Zirconium-site calcium in monoclinic ZrO2 in P2_1/c (charge -2, atom: Zr with 7 O at 1.96 to 2.32 Å, 3.9 Å from the defect) was studied in PBEsol ΔSCF on r2SCAN geometries (remark: such values missed their lab check, which had only other elements), where its core-level Zr 3d binding-energy shift (relative to the perfect crystal) equals -0.49 eV.
A Zr atom (bonded to 5 O at 2.05 to 2.42 Å; 2.4 Å from the defect's centre; 2.0 Å into the amorphous ZrO2 from the interface) at an O vacancy (charge +1; spin moment 1 μB; 3.1 Å into the amorphous ZrO2 from the interface) in a stack of a-ZrO2/a-Al2O3 stack was studied in r2SCAN ΔSCF on HSE06 geometries (remark: atoms' shifts narrowly missed their lab check; one small model of the interface; the mean of any spin-split line; includes a wider rearrangement of the stack), where its core-level Zr 3d binding-energy shift (relative to the mean line inside the amorphous ZrO2 without the defect) equals -0.59 eV.
A Zr atom (bonded to 6 O at 2.00 to 2.73 Å; 1.8 Å from the defect's centre; 1.3 Å into the orthorhombic Hf0.5Zr0.5O2 from the interface) at an O vacancy (charge 0; 0.4 Å into the orthorhombic Hf0.5Zr0.5O2 from the interface) in a stack of orthorhombic Hf0.5Zr0.5O2(100) slab supported on non-crystalline SiO2 was studied in HSE06 ΔSCF (remark: atoms' shifts narrowly missed their lab check; one small model of the interface; the alloy is an ordered stand-in), where its core-level Zr 3d binding-energy shift (relative to the mean line inside the orthorhombic Hf0.5Zr0.5O2 without the defect) equals -1.88 eV.
A Zr atom (bonded to 7 O at 2.04 to 2.36 Å; 0.3 Å into the amorphous ZrO2 from the interface) in a stack of a-ZrO2/a-SiO2 stack was studied in PBEsol ΔSCF on HSE06 geometries (remark: atoms' shifts narrowly missed their lab check; one small model of the interface), where its core-level Zr 3d binding-energy shift (relative to the mean line inside the amorphous ZrO2) equals 0.68 eV, its initial-state part of the Zr 3d shift (relative to the mean line inside the amorphous ZrO2) equals 0.54 eV and its final-state (screening) part of the Zr 3d shift (relative to the mean line inside the amorphous ZrO2) equals 0.14 eV.
Within r2SCAN ΔSCF, a complex of oxygen-site nitrogen and oxygen-site fluorine in monoclinic HfZrO4 in Pc (polar orthorhombic phase, Hf and Zr in alternate (001) planes, charge +2, on the O site with 2 Hf at 2.04 to 2.13 Å and 1 Zr at 2.17 Å and the O site with 2 Zr at 2.04 to 2.16 Å and 1 Hf at 2.13 Å, atom: Zr with 5 O at 2.04 to 2.12 Å, 1 N at 2.17 Å and 1 F at 2.38 Å, 2.2 Å from the defect) (remark: such values missed their lab check, which had only other elements) is found to have a core-level Zr 3d binding-energy shift (relative to the perfect crystal) of 0.11 eV, an initial-state part of the Zr 3d shift (relative to the perfect crystal) of 0.10 eV and a final-state (screening) part of the Zr 3d shift (relative to the perfect crystal) of 0.01 eV.
A Zr atom (bonded to 6 O at 2.05 to 2.15 Å; 3.5 Å from the defect's centre; 3.4 Å into the monoclinic ZrO2(010) from the electrode's outer plane) at La on Zr's site (2.8 Å into the monoclinic ZrO2(010) from the electrode's outer plane) in a stack of MIM structure with a monoclinic ZrO2(010) dielectric, TiN(001) electrodes and 5.5 × 10¹⁴ cm⁻² of excess O was studied in PBEsol ΔSCF on r2SCAN geometries (remark: atoms' shifts narrowly missed their lab check; one small model of the interface; includes a wider rearrangement of the stack; a final state screened by an electron from the metal, up to 1 eV under the poorly screened one; the shift's zero is unsure by a few tenths of an eV), where its core-level Zr 3d binding-energy shift (relative to the mean line 3 to 5.5 Å from the metal in the monoclinic ZrO2(010) without the defect) equals -0.15 eV, its initial-state part of the Zr 3d shift (relative to the mean line 3 to 5.5 Å from the metal in the monoclinic ZrO2(010) without the defect) equals -0.05 eV and its final-state (screening) part of the Zr 3d shift (relative to the mean line 3 to 5.5 Å from the metal in the monoclinic ZrO2(010) without the defect) equals -0.10 eV.
A complex of indium-site zirconium and oxygen-site nitrogen in bixbyite In2O3 (charge 0, on the In site with 6 O at 2.13 to 2.23 Å, atom: Zr with 1 N at 2.07 Å and 5 O at 2.09 to 2.24 Å, part of the defect) was studied in PBEsol ΔSCF on r2SCAN geometries (remark: such values missed their lab check, which had only other elements), where its core-level Zr 3d binding-energy shift (relative to Zr on In's site at charge +1) equals -0.84 eV.
Within r2SCAN ΔSCF, a Zr atom (bonded to 6 O at 2.04 to 2.45 Å and 1 Pt at 2.81 Å; 2.8 Å into the amorphous ZrO2 from the electrode's outer plane) in a stack of amorphous ZrO2 between Pt(111) electrodes (remark: atoms' shifts narrowly missed their lab check; one small model of the interface; the shift's zero is unsure by a few tenths of an eV) is found to have a core-level Zr 3d binding-energy shift (relative to the mean line 3 to 5.5 Å from the metal in the amorphous ZrO2) of -0.01 eV.
Within HSE06 ΔSCF on r2SCAN geometries, a complex of silicon-site zirconium and silicon-site arsenic in low quartz (SiO2) (charge +1, atom: Zr with 4 O at 1.92 to 2.02 Å, part of the defect) (remark: such values missed their lab check, which had only other elements) is found to have a core-level Zr 3d binding-energy shift (relative to Zr on Si's site at charge 0) of 1.16 eV.